{"compound": "Ga6Sn", "space_group": "P4/nbm, #125", "system": "(101) facet, film 9.4 angstroms in thickness", "method": "HSE", "DOS near E_F (about ±0.2 eV) [states/eV per atom]": 0.371}
{"compound": "TiV", "space_group": "P4/nmm, #129", "system": "(001) facet, film 12.9 angstroms in thickness", "method": "HISS", "DOS near E_F (about ±0.2 eV) [states/eV per atom]": 0.992}
{"compound": "YMnFeSi2", "space_group": "I-4m2, #119", "system": "(100) facet, film 5.8 angstroms in thickness", "method": "HSE", "DOS near E_F (about ±0.2 eV) [states/eV per atom]": 0.257, "spin polarization near E_F [%]": 37.97, "largest single-site spin moment (m_max) [μB]": 3.639}
{"compound": "GdCu", "system": "(110) thin film, approximately 12 Å thick, with In on the outermost Cu sites", "method": "HSE", "DOS near E_F (about ±0.2 eV) [states/eV per atom]": 0.502, "spin polarization near E_F [%]": 13.69, "largest single-site spin moment (m_max) [μB]": 7.312}
{"compound": "Ru3GaAl2", "space_group": "Cmmm, #65", "method": "LDA", "DOS near E_F (about ±0.2 eV) [states/eV per atom]": 0.810}
{"compound": "Mg4RhAu2Ag", "space_group": "R-3m, #166", "system": "(11-20) facet, film 9.1 angstroms in thickness", "method": "optPBE-vdW", "remark": "doubtful", "DOS near E_F (about ±0.2 eV) [states/eV per atom]": 0.458}
{"compound": "L12 TaIr3", "space_group": "Pm-3m, #221", "system": "(311) facet, film 7.0 angstroms in thickness", "method": "r²SCAN+SOC", "DOS near E_F (about ±0.2 eV) [states/eV per atom]": 0.860}
{"compound": "TiNbSi", "space_group": "P-62m", "system": "(10-10) surface, 5.9 Å film", "method": "mBEEF", "DOS near E_F (about ±0.2 eV) [states/eV per atom]": 1.058}
{"compound": "Ba4GaO", "space_group": "Pmn21, #31", "system": "(100) facet, film 10.6 angstroms in thickness", "method": "optB88-vdW", "DOS near E_F (about ±0.2 eV) [states/eV per atom]": 0.536}
{"compound": "Ta2RuCoSi2", "space_group": "R-3m", "system": "(11-20) surface, 5.9 Å film", "method": "r²SCAN+rVV10", "DOS near E_F (about ±0.2 eV) [states/eV per atom]": 0.781}
{"compound": "La4Bi2AsN2", "space_group": "C2/m, #12", "system": "(010) facet, film 6.2 angstroms in thickness", "method": "r²SCAN", "DOS near E_F (about ±0.2 eV) [states/eV per atom]": 0.220}
{"compound": "La2Sb", "space_group": "Pnma, #62", "system": "(001) facet, film 15.7 angstroms in thickness", "method": "r²SCAN", "DOS near E_F (about ±0.2 eV) [states/eV per atom]": 1.120}
{"compound": "PuIn", "space_group": "P4/mmm, #123", "system": "(101) facet, film 10.5 angstroms in thickness", "method": "PBEsol+SOC", "DOS near E_F (about ±0.2 eV) [states/eV per atom]": 2.511}
{"compound": "Sc5MnCu4", "space_group": "P4/mmm, #123", "system": "(110) facet, film 6.7 angstroms in thickness", "method": "HISS", "DOS near E_F (about ±0.2 eV) [states/eV per atom]": 0.533, "largest single-site spin moment (m_max) [μB]": 4.250}
{"compound": "Pt2Cu", "system": "(001) thin film, film thickness ~11 Å", "method": "HSE", "DOS near E_F (about ±0.2 eV) [states/eV per atom]": 0.828}
{"compound": "PtCu3", "space_group": "R-3m, #166", "system": "(11-20) facet, film 6.6 angstroms in thickness", "method": "GGA-PBEsol", "remark": "doubtful: the k-mesh, or the interpolation on it, may be too coarse", "DOS near E_F (about ±0.2 eV) [states/eV per atom]": 0.543}
{"compound": "MgGa2", "system": "(0001) film, about 10 Å thick, with Al for the outermost Ga", "method": "HSE", "remark": "doubtful", "DOS near E_F (about ±0.2 eV) [states/eV per atom]": 0.398}
{"compound": "Cu7Al3", "space_group": "C2/m", "system": "(100) surface, 12.8 Å film", "method": "GGA-PBEsol", "DOS near E_F (about ±0.2 eV) [states/eV per atom]": 0.372}
{"compound": "TaAu", "system": "(101) thin film, thickness ≈ 12 Å, indexed as {111} in the underlying cubic cell, Nb substituted for the outermost Ta", "method": "GAM", "DOS near E_F (about ±0.2 eV) [states/eV per atom]": 0.880}
{"compound": "Mg4La2PtAg", "space_group": "Amm2, #38", "method": "HSEsol", "DOS near E_F (about ±0.2 eV) [states/eV per atom]": 0.435}
{"compound": "YZrHCl", "space_group": "R3m", "method": "optB88-vdW", "DOS near E_F (about ±0.2 eV) [states/eV per atom]": 1.080, "Fermi-surface average of v_F [10⁵ m/s]": 1.588}
{"compound": "NiSn3", "space_group": "P63/m, #176", "system": "(0001) facet, film 7.9 angstroms in thickness", "method": "r²SCAN+rVV10", "remark": "doubtful", "DOS near E_F (about ±0.2 eV) [states/eV per atom]": 0.541}
{"compound": "BiTeS2O", "space_group": "P4/nmm, #129", "system": "(101) facet, film 11.3 angstroms in thickness", "method": "r²SCAN-L", "remark": "doubtful", "DOS near E_F (about ±0.2 eV) [states/eV per atom]": 0.231}
{"compound": "LaY4As5", "space_group": "C2/m, #12", "system": "(100) facet, film 11.9 angstroms in thickness", "method": "GGA-PBEsol", "DOS near E_F (about ±0.2 eV) [states/eV per atom]": 0.450}
{"compound": "YScPd2", "space_group": "P4/mmm, #123", "system": "(110) facet, film 4.7 angstroms in thickness", "method": "GGA-PBEsol", "remark": "doubtful", "DOS near E_F (about ±0.2 eV) [states/eV per atom]": 0.826}
{"compound": "InGa4Al", "space_group": "C2/m, #12", "system": "(100) facet, film 6.8 angstroms in thickness", "method": "r²SCAN", "DOS near E_F (about ±0.2 eV) [states/eV per atom]": 0.364}
{"compound": "germanium telluride (GeTe)", "space_group": "R-3m, #166", "system": "atomically thin sheet, 4 monolayers", "method": "MS1", "DOS near E_F (about ±0.2 eV) [states/eV per atom]": 0.046}
{"compound": "Au4Ag3In2", "system": "(001) thin film, ~8 Å thick, indexed on the ordered crystal's axes, outermost Ag replaced by Cu", "method": "LDA", "DOS near E_F (about ±0.2 eV) [states/eV per atom]": 0.288}
{"compound": "HfTaVC2", "space_group": "R3m, #160", "system": "(11-20) facet, film 7.8 angstroms in thickness", "method": "r²SCAN+D3(BJ)-ATM", "DOS near E_F (about ±0.2 eV) [states/eV per atom]": 0.509}
{"compound": "Pt4In", "space_group": "Imma", "system": "(001) surface, 13.9 Å film", "method": "rev-vdW-DF2", "DOS near E_F (about ±0.2 eV) [states/eV per atom]": 0.825}
{"compound": "Sc6In2N", "space_group": "Fm-3m, #225", "system": "(111) facet, film 5.1 angstroms in thickness", "method": "LDA", "DOS near E_F (about ±0.2 eV) [states/eV per atom]": 1.484}
{"compound": "CaZn2AlSi", "system": "(100) film, about 12 Å thick ({100} on the underlying tetragonal axes), with Sr for the outermost Ca", "method": "r²SCAN", "DOS near E_F (about ±0.2 eV) [states/eV per atom]": 0.324}